Simulation summary

ordered Ga₀.₈₇₅Al₀.₁₂₅Sb [F-43m] / HSE06 / enthalpy of formation: -0.25 eV per atom
Ba3Ag3Cd2 [Cmcm] / r2SCAN / enthalpy of formation: -0.30 eV per atom
kesterite AgCuSe₄SnZn / r2SCAN / enthalpy of formation: -0.45 eV per atom
Bi₂BrO₄Sm [P4/mmm] / r2SCAN / enthalpy of formation: -2.15 eV per atom
Hf2Mo2C3 [R-3m] / r2SCAN / enthalpy of formation: -0.64 eV per atom
ordered MgTe₀.₇₅S₀.₂₅ [I-42m] / r²SCAN+rVV10 / enthalpy of formation: -1.16 eV per atom
GeMg₂₆Se₂₇ [Fm-3m] / r²SCANh / enthalpy of formation: -1.45 eV per atom
C₂LiO₆Y [I-42d] / r2SCAN / enthalpy of formation: -2.30 eV per atom
Ga₄In₂O₉ [C2/m] / PBEsol / enthalpy of formation: -1.82 eV per atom
RhAsSe [P213] / r2SCAN / enthalpy of formation: -0.66 eV per atom
I₂OTa [C2/m] / optB86b-vdW / enthalpy of formation: -1.37 eV per atom
GaLaTe₂ [Cmcm] / r2SCAN / enthalpy of formation: -1.25 eV per atom